First-principles data

Task: estimate the DD-r2SCANH result for strontium thioaluminate (SrAl₂S₄) in I422.
Answer: computed band gap 5.71 eV

Q: What does PET-OMat-S (machine-learned potential) give for Al₅P₃NSb in R3m?
A: The formation energy is -0.41 eV per atom.

Task: estimate the r²SCAN result for NbOs₃ in Pm-3m (remark: without LO-TO splitting).
Answer: highest zone-center phonon 193 cm⁻¹

Task: estimate the r²SCAN result for TiWRuC in P-6m2.
Answer: volume 12.6 Å³ per atom

Task: estimate the PET-OMat-S (machine-learned potential) result for NaMoCl₆ in R-3 (under uniaxial strain of +3% in the [0001] direction).
Answer: volume 27.8 Å³ per atom

Q: What does r²SCAN give for RuGe in Pm-3m (remark: without LO-TO splitting)?
A: The highest zone-center phonon is 159 cm⁻¹.

Q: What does PBEsol give for ordered Zn₀.₂₅Cd₀.₇₅Te₀.₇₅S₀.₂₅ in Cm (remark: doubtful)?
A: The mean electronic relative permittivity is 8.601 and the long-wavelength refractive index (mean over directions) is 2.933.

Task: estimate the rVV10 result for PbBr2 in P3m1.
Answer: lowest optical phonon at the zone centre (negative if imaginary) 17.71 cm⁻¹

Q: What does BEEF-vdW give for AuAg₃ in I4/mmm?
A: The volume is 18.6 Å³ per atom.

Q: What does WC give for chromium diboride (CrB₂) in P6₃/mmc?
A: The density of states within about 0.4 eV of the Fermi level is 0.383 states/eV per atom.

Q: What does PBEsol give for FrLuSe₂ in R-3m (remark: without LO-TO splitting)?
A: The highest zone-center phonon is 167 cm⁻¹.

Task: estimate the SOGGA11 result for ZrRu₂Sn in Fm-3m.
Answer: density of states within about 0.2 eV of the Fermi level 0.122 states/eV per atom

Q: What does PBEsol give for YZr2Al in P4/mmm?
A: The bulk modulus is 84 GPa.

Task: estimate the rMS-RPBEl result for Hf₂ZnCu in P4/mmm.
Answer: formation energy -0.16 eV per atom

Task: estimate the LDA result for ScPdSi in P-6m2.
Answer: formation energy -1.02 eV per atom

Q: What does r²SCAN give for KLi₂CuO₂ in I4/mmm?
A: The volume is 12.8 Å³ per atom.